Computed values

| Compound | Symmetry | Functional | Result | observed |
|---|---|---|---|---|
| EuCdGeS4 | Ama2 | GGA-PBE | lattice constant a 10.292 Å; cell length b 10.221 Å; length of lattice vector c 6.499 Å | - |
| monoclinic KClO3 | P21/m | MACE-MPA-0 (a learned potential that was trained on PBE), at its own relaxed structure and not DFT's | formation energy from the elements -0.7 eV/atom | formation enthalpy -397.73 kJ/mol (298.15 K) |